First-principles data

NiYSi in P-6m2 | DFT (PBEsol) | compression modulus 110 GPa
Ga2Al4P5As in P3m1 | DFT (PBEsol) | min. optical phonon freq. at Γ (imag. as negative) 49.82 cm-1 | ε∞ (isotropic average) 9.299 | static refractive index n(0) averaged over directions 3.049 | optical birefringence (extraordinary minus ordinary) -0.008
Cd2PbRb2Te4 in C2/m | r2SCAN meta-GGA (remark: without LO-TO splitting) | top zone-centre optical mode 161 cm-1
GeSc2STe3 in R3m, -0.5% biaxial strain in the (0001) plane | rVV10 | electronic density of states near the Fermi level (within about 0.2 eV) 0.270 states/eV per atom | ΔE vs. the undeformed cell 0.406 meV atom⁻¹ | mean biaxial stress (tension positive) -0.488 GPa
SbGaS3 in R3c | HSE06 hybrid DFT | electron band mass 2.20 m₀
Al2Cs2P2S in C2/m, -1% isotropic strain within the (001) plane | HSE06 hybrid DFT | min. optical phonon freq. at Γ (imag. as negative) 49.50 cm-1
SnCa2GeS4 in P2/m | DFT (PBEsol) | transverse elastic wave velocity in the polycrystal 3.170 km s⁻¹ | θD from elastic constants 372.2 K
CuAu-type InCuS2, +3% isotropic strain within the (100) plane | MACE-MPA-0 (machine-learned potential) | min. optical phonon freq. at Γ (imag. as negative) 64.72 cm-1
PdRuLa2 in Fm-3m | r2SCAN meta-GGA | electronic density of states near the Fermi level (within about 0.2 eV) 0.591 states/eV per atom | ⟨vF⟩ 3.790 10⁵ m/s | direction-averaged ωp 3.392 eV | ρ0λ averaged over transport directions 20.64 10⁻¹⁶ Ω m²
SrMg4 in I4/m | HSE06 hybrid DFT | theoretical bandgap energy 0.00 eV
AuPtTi in I4mm | RPA@r2SCAN (remark: doubtful: it includes the strain energy of another functional's geometry) | formation energy -0.73 eV atom⁻¹
Pt2Cs3FrH4 in Amm2 | PET-MAD-S 1.6 (machine-learned potential) | compression modulus 13 GPa
YLuH4 in P4/nmm, 2 + 2 superlattice | DFT (PBEsol) | intrinsic resistivity at 300 K 12.4 μΩ·cm
BaTiF6 in R-3m, +2.4% uniaxial strain along [11-20], other dimensions held | DFT (PBEsol) | static dielectric constant κ 15.1
PbSnSe2 in P6_3mc | r2SCAN+rVV10 | cell volume per atom 33.3 Å³ per atom
CaSr3O4 in Pm-3m, +1% uniaxial strain parallel to [001] | rigid-ion Morse (force field) | cell volume per atom 16.3 Å³ per atom
VRb3O4 in I-42m | HSE06 hybrid DFT | theoretical bandgap energy 4.72 eV
Ca4PdPtAu2P4 in Imm2 | DFT (PBEsol) (remark: doubtful) | electronic density of states near the Fermi level (within about 0.4 eV) 0.287 states/eV per atom
Zn4MgSe2Te3 in R3m | HSE06 hybrid DFT | theoretical lowest direct bandgap 1.681 eV
Al5Ru in Pmmm | HSE06 hybrid DFT | min. optical phonon freq. at Γ (imag. as negative) 132.3 cm-1
CdCu2SiS4 in Pmn2_1, +0.75% uniaxial strain parallel to [010] | DFT (PBEsol) | min. optical phonon freq. at Γ (imag. as negative) 50.11 cm-1
Cu2Pt3Ca in P6/mmm | DFT (PBEsol) | G_Hill 71.43 GPa | E_Hill 186.8 GPa | C11 263.3 GPa | C12 113.3 GPa | C13 105.8 GPa | C33 277.4 GPa
CoRbF6 in R-3m | SCAN+rVV10 | total magnetic moment per atom 0.25 Bohr magnetons per atom
Bi4Sn2CdMg in I-4 | PBEsol+D3(BJ) | electronic density of states near the Fermi level (within about 0.2 eV) 0.057 states/eV per atom